With DFT-PBE, we obtain for rutile-type SiO$_{2}$ a total energy with respect to the P6422 structure of 187.4 meV atom⁻¹. With optB86b-vdW, we obtain for C40 VSi$_{2}$ (remark: doubtful: it includes the strain energy of another functional's geometry) a total energy with respect to the P6422 structure of 0.01 meV atom⁻¹.